First-principles data

regular Si–Si bond carrying 2 additional H atoms, near the SiO2/Si-strained Si0.75Ge0.25(001) interface, Si0.75Ge0.25 side of interface 1, d = 1.5 Å / r2SCAN (remark: one site in one model; includes a wider rearrangement of the stack; its depth differs with its charge; not checked against measurements) / binding energy (positive if bound) relative to 2 separate atoms of interstitial H 8.3 Å into the Si0.75Ge0.25 (Fermi level at the VBM of Si0.75Ge0.25): 1.98 eV / binding energy (positive if bound) relative to 2 separate atoms of interstitial H 8.3 Å into the Si0.75Ge0.25 (Fermi level at mid-gap of Si0.75Ge0.25): 2.40 eV / binding energy (positive if bound) relative to 2 separate atoms of interstitial H 8.3 Å into the Si0.75Ge0.25 (Fermi level at the CBM of Si0.75Ge0.25): 1.83 eV